First-principles data

alpha-quartz SiO2 [P3221], As on Si's site next to B on Si's site, charge +1, spin 1/2, about C1 symmetry, nucleus: O with 2 Si at 1.61 to 1.63 Å, 4.72 Å from the atom with the most spin | r²SCAN on HSE06 geometries (remark: HSE06, which gave the structure, may spread the hole too far; in a test radical the isotropic part was over 25% off the all-electron value) | ¹⁷O Fermi contact term: -6.43 MHz | electron–nuclear dipolar coupling constant T for ¹⁷O (A∥ = A_iso + 2T): -2.74 MHz